DFT results

We ran r2SCAN on MoB3 (space group R-3m) (+0.8% biaxial strain in the (0001) plane) and found that its perpendicular strain ε_⊥ along the (0001) normal is -0.574 %.
When r-boron nitride (space group R3m) ((0001) biaxial strain, ε = +2%) is calculated with r2SCAN+rVV10, the perpendicular strain ε_⊥ along the (0001) normal is 0.075 %.
When GaAl5SbAs5 (space group P3m1) ((0001) biaxial strain, ε = -3%) is calculated with HSE06, the perpendicular strain ε_⊥ along the (0001) normal is 1.367 %.
When InGaPSb (space group P3m1) ((0001) biaxial strain, ε = -3%) is calculated with r2SCAN, the perpendicular strain ε_⊥ along the (0001) normal is 1.546 %.
We ran r2SCAN+D3(BJ) on Hf2TiS2Se4 (space group P3m1) (-1.5% biaxial strain in the (0001) plane) and found that its perpendicular strain ε_⊥ along the (0001) normal is 0.685 %.
We ran r2SCAN+D3(BJ) on 2H-stannic sulfide ((0001) biaxial strain, ε = -4.5%) and found that its perpendicular strain ε_⊥ along the (0001) normal is 2.994 %.
We ran r2SCAN on Al2B3N5 (space group R3m) (-1.5% biaxial strain in the (0001) plane) and found that its perpendicular strain ε_⊥ along the (0001) normal is 0.353 %.
We ran r2SCAN+D3(BJ) on HfSSe (space group P3m1) ((0001) biaxial strain, ε = -3%) and found that its perpendicular strain ε_⊥ along the (0001) normal is 1.238 %.